First-principles data

MnFe2Ni9 (space group P-3m1) by r²SCAN => density of states within about 0.4 eV of the Fermi level 0.532 states/eV per atom, spin polarisation near the Fermi level -44.24 %, largest spin moment on one atom 3.593 μB
Ta2V3Si (space group P63/mmc) by GGA-PBE => density of states within about 0.4 eV of the Fermi level 1.031 states/eV per atom
WGeSi (space group P4mm) by r²SCAN => density of states within about 0.4 eV of the Fermi level 0.147 states/eV per atom
TaSiC2 (space group #156), +1% biaxial strain in the (0001) plane, other dimensions held by GGA-PBE => density of states within about 0.4 eV of the Fermi level 0.336 states/eV per atom, energy relative to the unstrained cell 3.462 meV/atom, mean in-plane stress, positive in tension 4.510 GPa
Mo3TaS8 (space group #44), +1% uniaxial strain along [010], other dimensions held by vdW-DF-C09 => density of states within about 0.4 eV of the Fermi level 0.231 states/eV per atom
W2VN3 (space group #155), -2.4% biaxial strain in the (0001) plane by DFT-LDA => density of states within about 0.4 eV of the Fermi level 0.452 states/eV per atom, energy relative to the unstrained cell 29.36 meV/atom, mean in-plane stress, positive in tension -21.54 GPa
FeSb (space group #63) by GGA-PBE => density of states within about 0.4 eV of the Fermi level 0.825 states/eV per atom, largest spin moment on one atom 1.546 μB
VGe2Sb (space group #156), at 4 GPa by r²SCAN+D3(BJ) => density of states within about 0.4 eV of the Fermi level 0.587 states/eV per atom
Ga8CoY2 (space group #123), -2% uniaxial strain along [001] by r²SCAN => density of states within about 0.4 eV of the Fermi level 0.327 states/eV per atom, energy relative to the unstrained cell 3.465 meV/atom, uniaxial stress, positive in tension -2.930 GPa
YOs3AlSi (space group P63/mmc) by r²SCAN => density of states within about 0.4 eV of the Fermi level 0.866 states/eV per atom
Al6NiCo2Ru3 (space group #65) by TPSS => density of states within about 0.4 eV of the Fermi level 0.550 states/eV per atom
Nb2CN (space group #166) by LAK => density of states within about 0.4 eV of the Fermi level 0.289 states/eV per atom
Ga4PbTe7 (space group #164) by PBE+D3(BJ) => density of states within about 0.4 eV of the Fermi level 0.416 states/eV per atom
NbTaHfC3 (space group #164), P-3m1 order with 33% unlike pairs by r²SCAN => density of states within about 0.4 eV of the Fermi level 0.283 states/eV per atom
NbTa2VO8 (space group #6) by r²SCAN (remark: doubtful: the average over energy may be far from the value at the Fermi level itself, and can even change the other way) => density of states within about 0.4 eV of the Fermi level 0.337 states/eV per atom
NbTaTiC3 (space group #156) by optB88-vdW => density of states within about 0.4 eV of the Fermi level 0.325 states/eV per atom, energy relative to the P-3m1 order with 33% unlike pairs -0.470 meV/atom
W3NbS8 (space group #187), -2.4% biaxial strain in the (0001) plane by revPBE (remark: doubtful: the average over energy may be far from the value at the Fermi level itself, and can even change the other way) => density of states within about 0.4 eV of the Fermi level 0.189 states/eV per atom
Mo3WS8 (space group #6) by r²SCAN+D3(BJ) => density of states within about 0.4 eV of the Fermi level 0.284 states/eV per atom
MoW2SnS8 (space group #156), -3% uniaxial strain along [11-20], other dimensions held by optB88-vdW => density of states within about 0.4 eV of the Fermi level 0.085 states/eV per atom
NbHf3O8 (space group #25) by optB88-vdW (remark: doubtful) => density of states within about 0.4 eV of the Fermi level 0.302 states/eV per atom
VTa3C4 (space group #65) by DFT-LDA => density of states within about 0.4 eV of the Fermi level 0.381 states/eV per atom
MoTaV2O8 (space group #65), -0.75% uniaxial strain along [100] by GGA-PBE => density of states within about 0.4 eV of the Fermi level 0.479 states/eV per atom, spin polarisation near the Fermi level 77.12 %, largest spin moment on one atom 1.538 μB, energy relative to the unstrained cell 0.974 meV/atom, uniaxial stress, positive in tension -3.309 GPa
RuFe2Pd (space group P4/mmm), -0.8% uniaxial strain along [100] by GGA-PBEsol (remark: doubtful) => density of states within about 0.4 eV of the Fermi level 1.264 states/eV per atom, largest spin moment on one atom 2.822 μB, energy relative to the unstrained cell 0.232 meV/atom, uniaxial stress, positive in tension -0.626 GPa
Mn2SiO4 (space group Fd-3m), on the lattice of Co2SiO4 by GGA-PBEsol (remark: doubtful) => density of states within about 0.4 eV of the Fermi level 0.413 states/eV per atom, spin polarisation near the Fermi level 51.67 %
Co4CaO8 (space group #166), +2% uniaxial strain along [0001], other dimensions held by GGA-PBEsol (remark: doubtful) => density of states within about 0.4 eV of the Fermi level 0.567 states/eV per atom
ZrN (space group P-6m2) by GGA-PBE => density of states within about 0.4 eV of the Fermi level 0.600 states/eV per atom
NbTa2C3 (space group #156), on the lattice of Ta2NbN3 by GGA-PBEsol => density of states within about 0.4 eV of the Fermi level 0.667 states/eV per atom
Bi3Ca5 (space group #193), on the lattice of Ba5Bi3 by revPBE+D3(BJ) (remark: doubtful) => density of states within about 0.4 eV of the Fermi level 0.504 states/eV per atom
AgInO (space group #67) by DFT-LDA => density of states within about 0.4 eV of the Fermi level 0.124 states/eV per atom
VPO3 (space group #160) by AM05 (remark: not the ground state; doubtful) => density of states within about 0.4 eV of the Fermi level 0.669 states/eV per atom
W3Mo5N8 (space group P-6m2), -0.75% biaxial strain in the (0001) plane by GGA-PBEsol => density of states within about 0.4 eV of the Fermi level 0.383 states/eV per atom, energy relative to the unstrained cell 2.908 meV/atom, mean in-plane stress, positive in tension -5.999 GPa
ScB5N6 (space group #156) by r²SCAN+D3(BJ)-ATM+SOC (remark: doubtful) => density of states within about 0.4 eV of the Fermi level 0.099 states/eV per atom